Calculated properties

We ran r2SCAN on tetragonal LaPtAlN (space group P4/nmm) and found that its reflectance at 450 nm is 30 %, its reflectance at 550 nm is 24 %, its reflectance at 633 nm is 26 % and its reflectance at 650 nm is 28 %.

When triclinic C14H16AuS6 (space group P-1) is calculated with r²SCAN+rVV10, the reflectance at 450 nm is 16 %, the reflectance at 550 nm is 13 %, the reflectance at 633 nm is 12 % and the reflectance at 650 nm is 11 %.

When orthorhombic Y2RuPtAl4 (space group Amm2) is calculated with r2SCAN, the reflectance at 450 nm is 49 %, the reflectance at 550 nm is 51 %, the reflectance at 633 nm is 55 % and the reflectance at 650 nm is 56 %.

When cubic TiSb (titanium monoantimonide) (space group P213) is calculated with r2SCAN, the reflectance at 450 nm is 45 %, the reflectance at 550 nm is 46 %, the reflectance at 633 nm is 49 % and the reflectance at 650 nm is 49 %.

When trigonal La2Cu4ZnSn (space group P-3m1) is calculated with r2SCAN, the reflectance at 450 nm is 47 %, the reflectance at 550 nm is 51 %, the reflectance at 633 nm is 57 % and the reflectance at 650 nm is 57 %.

When rhombohedral MnSnS2 (space group R-3m) is calculated with r2SCAN, the reflectance at 450 nm is 48 %, the reflectance at 550 nm is 53 %, the reflectance at 633 nm is 52 % and the reflectance at 650 nm is 52 %.

We ran r2SCAN on hexagonal Sc2Cu3Al (space group P63/mmc) and found that its reflectance at 450 nm is 51 %, its reflectance at 550 nm is 60 %, its reflectance at 633 nm is 58 % and its reflectance at 650 nm is 59 %.

We ran r2SCAN on tetragonal Y3CuGa12 (space group P4/mmm) and found that its reflectance at 450 nm is 71 %, its reflectance at 550 nm is 72 %, its reflectance at 633 nm is 72 % and its reflectance at 650 nm is 72 %.

We ran r2SCAN on rhombohedral Hf2PdZn16 (space group R3m) and found that its reflectance at 450 nm is 53 %, its reflectance at 550 nm is 53 %, its reflectance at 633 nm is 55 % and its reflectance at 650 nm is 55 %.

When PrCd (space group Pm-3m) is calculated with r2SCAN, the reflectance at 450 nm is 48 %, the reflectance at 550 nm is 53 %, the reflectance at 633 nm is 55 % and the reflectance at 650 nm is 55 %.

We ran r²SCAN+rVV10 on BaAu6Bi2 (space group Immm) and found that its reflectance at 450 nm is 56 %, its reflectance at 550 nm is 57 %, its reflectance at 633 nm is 58 % and its reflectance at 650 nm is 58 %.

When rhombohedral Mg2RhGe (space group R3m) is calculated with r2SCAN, the reflectance at 450 nm is 45 %, the reflectance at 550 nm is 54 %, the reflectance at 633 nm is 61 % and the reflectance at 650 nm is 61 %.

When Pd8Cu2Se (space group Immm) is calculated with r2SCAN, the reflectance at 450 nm is 56 %, the reflectance at 550 nm is 58 %, the reflectance at 633 nm is 60 % and the reflectance at 650 nm is 61 %.

We ran r2SCAN on Cr3Si-type Zr3Hg and found that its reflectance at 450 nm is 63 %, its reflectance at 550 nm is 64 %, its reflectance at 633 nm is 70 % and its reflectance at 650 nm is 70 %.

We ran r2SCAN on monoclinic Rh4SnAs3 (space group Pm) and found that its reflectance at 450 nm is 48 %, its reflectance at 550 nm is 51 %, its reflectance at 633 nm is 52 % and its reflectance at 650 nm is 52 %.

We ran r2SCAN on orthorhombic Tb3Pt2Ga9 (space group Immm) and found that its reflectance at 450 nm is 56 %, its reflectance at 550 nm is 55 %, its reflectance at 633 nm is 57 % and its reflectance at 650 nm is 57 %.

We ran r2SCAN on LaCo2 (space group P6/mmm) and found that its reflectance at 450 nm is 56 %, its reflectance at 550 nm is 58 %, its reflectance at 633 nm is 60 % and its reflectance at 650 nm is 58 %.

We ran r2SCAN on Ca2Ag4In3 (space group Cmce) and found that its reflectance at 450 nm is 65 %, its reflectance at 550 nm is 72 %, its reflectance at 633 nm is 74 % and its reflectance at 650 nm is 74 %.

When orthorhombic MgGaSnS4 (space group Imma) is calculated with r2SCAN, the reflectance at 450 nm is 25 %, the reflectance at 550 nm is 21 %, the reflectance at 633 nm is 19 % and the reflectance at 650 nm is 18 %.

When orthorhombic Mg4GaSi3 (space group Pmm2) is calculated with r2SCAN, the reflectance at 450 nm is 56 %, the reflectance at 550 nm is 47 %, the reflectance at 633 nm is 42 % and the reflectance at 650 nm is 42 %.

We ran r2SCAN on Pd8AuBi2 (space group Imm2) and found that its reflectance at 450 nm is 54 %, its reflectance at 550 nm is 59 %, its reflectance at 633 nm is 62 % and its reflectance at 650 nm is 62 %.

We ran r2SCAN on hexagonal SrNi3Si2 (space group P63/mmc) and found that its reflectance at 450 nm is 38 %, its reflectance at 550 nm is 50 %, its reflectance at 633 nm is 59 % and its reflectance at 650 nm is 61 %.

We ran r²SCAN+rVV10 on orthorhombic InSe (indium(II) selenide) (space group Pmmn) and found that its reflectance at 450 nm is 38 %, its reflectance at 550 nm is 37 %, its reflectance at 633 nm is 34 % and its reflectance at 650 nm is 33 %.

When Ba2Pd6InAs (space group R-3m) is calculated with r2SCAN, the reflectance at 450 nm is 52 %, the reflectance at 550 nm is 50 %, the reflectance at 633 nm is 48 % and the reflectance at 650 nm is 48 %.

We ran r2SCAN on trigonal Mg2ScS3 (space group P-3m1) and found that its reflectance at 450 nm is 16 %, its reflectance at 550 nm is 13 %, its reflectance at 633 nm is 9 % and its reflectance at 650 nm is 10 %.

When tetragonal Ba2Pt4Sn3As (space group P-4m2) is calculated with r2SCAN, the reflectance at 450 nm is 38 %, the reflectance at 550 nm is 56 %, the reflectance at 633 nm is 63 % and the reflectance at 650 nm is 64 %.

We ran r2SCAN on tetragonal Sr2Pd3GaGe4 (space group P-4m2) and found that its reflectance at 450 nm is 45 %, its reflectance at 550 nm is 57 %, its reflectance at 633 nm is 61 % and its reflectance at 650 nm is 61 %.

When orthorhombic Au2In (space group Cmc21) is calculated with r2SCAN, the reflectance at 450 nm is 76 %, the reflectance at 550 nm is 79 %, the reflectance at 633 nm is 79 % and the reflectance at 650 nm is 78 %.

When tetragonal Ca2Ir3CuSi4 (space group P-4m2) is calculated with r2SCAN, the reflectance at 450 nm is 42 %, the reflectance at 550 nm is 63 %, the reflectance at 633 nm is 73 % and the reflectance at 650 nm is 73 %.

When cubic Cu3AlTe4 (space group P-43m) is calculated with r2SCAN, the reflectance at 450 nm is 20 %, the reflectance at 550 nm is 12 %, the reflectance at 633 nm is 4 % and the reflectance at 650 nm is 4 %.

We ran r2SCAN on orthorhombic Tm2ReC2 (space group Pnma) and found that its reflectance at 450 nm is 43 %, its reflectance at 550 nm is 42 %, its reflectance at 633 nm is 43 % and its reflectance at 650 nm is 43 %.

We ran r2SCAN on Sc3Au (space group Immm) and found that its reflectance at 450 nm is 44 %, its reflectance at 550 nm is 51 %, its reflectance at 633 nm is 51 % and its reflectance at 650 nm is 52 %.